DFT results

DFT (r2SCAN) gives an In atom (with a share of the trapped electrons; neighbours O at 2.22, 2.28, 2.34, 2.40 and 2.43 Å; nearest metal In at 3.03 Å; 2.95 Å from the defect) at interstitial H (charge -1; as a hydroxyl; nearest metals In at 2.6 Å, In at 2.7 Å, In at 2.9 Å, Ga at 3.1 Å and In at 3.3 Å) in low-density amorphous structure of InGaZnO₄ at 5.53 grams per cubic centimetre (remark: such values missed their lab check, which had only other elements; a learned potential made the glass; metals trap two of the electrons, and in HSE06 such forms are almost never as stable as charge +1) a quadrupole coupling C_Q of ¹¹⁵In of -266 MHz and a field-gradient asymmetry η of 0.39.